{"formula": "Ti2Pd2Au", "sg": "Cmcm", "xc": "DFT-r2SCAN", "field gradient Vzz (Ti) [×10²¹ V/m²]": -1.09, "field gradient's asymmetry (Ti)": 0.78, "quadrupole coupling size (Ti) [MHz]": 6.48, "highest NQR line (Ti) [MHz]": 1.30, "field gradient Vzz (Pd) [×10²¹ V/m²]": -4.56, "field gradient's asymmetry (Pd)": 0.14}
{"formula": "Sc₄MgCu₃", "sg": "Pmmm, No. 47", "xc": "DFT-r2SCAN", "field gradient Vzz (Mg) [×10²¹ V/m²]": -0.74, "field gradient's asymmetry (Mg)": 0.56, "quadrupole coupling size (Mg) [MHz]": 3.58, "highest NQR line (Mg) [MHz]": 1.02}
{"formula": "HfPS", "sg": "Immm, No. 71", "xc": "DFT-r2SCAN", "field gradient Vzz (Hf) [×10²¹ V/m²]": -5.28, "field gradient's asymmetry (Hf)": 0.09, "quadrupole coupling size (Hf) [MHz]": 431, "highest NQR line (Hf) [MHz]": 92.2, "field gradient Vzz (P) [×10²¹ V/m²]": 8.16, "field gradient's asymmetry (P)": 0.46}
{"formula": "Sr₂CaAu₄Ga₃", "sg": "P4̄m2, No. 115", "xc": "DFT-r2SCAN", "field gradient Vzz (Sr) [×10²¹ V/m²]": 2.29, "field gradient's asymmetry (Sr)": 0.11, "quadrupole coupling size (Sr) [MHz]": 16.9, "highest NQR line (Sr) [MHz]": 2.81, "field gradient Vzz (Ca) [×10²¹ V/m²]": 2.11, "field gradient's asymmetry (Ca)": 0.00}
{"formula": "NdSbO4", "sg": "P21/c", "xc": "DFT-r2SCAN", "field gradient Vzz (Sb) [×10²¹ V/m²]": 7.04, "field gradient's asymmetry (Sb)": 0.21, "quadrupole coupling size (Sb) [MHz]": 92.4, "highest NQR line (Sb) [MHz]": 27.5}
{"formula": "RbTmCl₄", "sg": "C2/c, No. 15", "xc": "r2SCAN+rVV10", "field gradient Vzz (Rb) [×10²¹ V/m²]": -3.51, "field gradient's asymmetry (Rb)": 0.26, "quadrupole coupling size (Rb) [MHz]": 11.3, "highest NQR line (Rb) [MHz]": 5.73}
{"formula": "Rb₂ReO₂F₄", "sg": "Cmc2₁, No. 36", "xc": "DFT-r2SCAN", "field gradient Vzz (Re) [×10²¹ V/m²]": 16.6, "field gradient's asymmetry (Re)": 0.82, "quadrupole coupling size (Re) [MHz]": 777, "highest NQR line (Re) [MHz]": 212, "field gradient Vzz (O) [×10²¹ V/m²]": -1.76, "field gradient's asymmetry (O)": 0.76}
{"formula": "C₁₄H₁₁CdClN₄S", "sg": "P1̄, No. 2", "xc": "r2SCAN+rVV10", "field gradient Vzz (Cl) [×10²¹ V/m²]": -7.03, "field gradient's asymmetry (Cl)": 0.52, "quadrupole coupling size (Cl) [MHz]": 13.9, "highest NQR line (Cl) [MHz]": 7.24}
{"formula": "Sc₆C₂O", "sg": "C2/m, No. 12", "xc": "DFT-r2SCAN", "field gradient Vzz (C) [×10²¹ V/m²]": 0.67, "field gradient's asymmetry (C)": 0.43, "field gradient Vzz (O) [×10²¹ V/m²]": -1.28, "field gradient's asymmetry (O)": 0.15, "quadrupole coupling size (O) [MHz]": 0.795, "highest NQR line (O) [MHz]": 0.237}
{"formula": "ThPoSe", "sg": "Pnma, No. 62", "xc": "r2SCAN+rVV10", "field gradient Vzz (Se) [×10²¹ V/m²]": 4.09, "field gradient's asymmetry (Se)": 0.01}
{"formula": "KPbAsCl6", "sg": "P312", "xc": "r2SCAN+rVV10", "field gradient Vzz (As) [×10²¹ V/m²]": 0.36, "field gradient's asymmetry (As)": 0.00, "quadrupole coupling size (As) [MHz]": 2.71, "highest NQR line (As) [MHz]": 1.35, "field gradient Vzz (Cl) [×10²¹ V/m²]": 11.8, "field gradient's asymmetry (Cl)": 0.65}
{"formula": "SrMgGaSn2", "sg": "I-4m2", "xc": "DFT-r2SCAN", "field gradient Vzz (Sn) [×10²¹ V/m²]": -18.4, "field gradient's asymmetry (Sn)": 0.40}
{"formula": "P2-NaCoO₂", "xc": "r2SCAN+U", "field gradient Vzz (Na) [×10²¹ V/m²]": -1.82, "field gradient's asymmetry (Na)": 0.00, "quadrupole coupling size (Na) [MHz]": 4.58, "highest NQR line (Na) [MHz]": 2.29, "field gradient Vzz (Co) [×10²¹ V/m²]": -0.67, "field gradient's asymmetry (Co)": 0.00}
{"formula": "anti-Ruddlesden–Popper Ca₄As₂O", "sg": "I4/mmm, No. 139", "xc": "DFT-r2SCAN", "field gradient Vzz (As) [×10²¹ V/m²]": -4.23, "field gradient's asymmetry (As)": 0.00, "quadrupole coupling size (As) [MHz]": 31.8, "highest NQR line (As) [MHz]": 15.9, "field gradient Vzz (O) [×10²¹ V/m²]": 3.82, "field gradient's asymmetry (O)": 0.00}
{"formula": "KNa₂CoO₄", "sg": "I4̄2m, No. 121", "xc": "r2SCAN+U", "field gradient Vzz (K) [×10²¹ V/m²]": 1.12, "field gradient's asymmetry (K)": 0.00, "quadrupole coupling size (K) [MHz]": 1.64, "highest NQR line (K) [MHz]": 0.819, "field gradient Vzz (Na) [×10²¹ V/m²]": 1.60, "field gradient's asymmetry (Na)": 0.00}
{"formula": "LaIn₃S₆", "sg": "P2₁/m, No. 11", "xc": "DFT-r2SCAN", "field gradient Vzz (La) [×10²¹ V/m²]": 4.79, "field gradient's asymmetry (La)": 0.50, "quadrupole coupling size (La) [MHz]": 23.9, "highest NQR line (La) [MHz]": 4.99}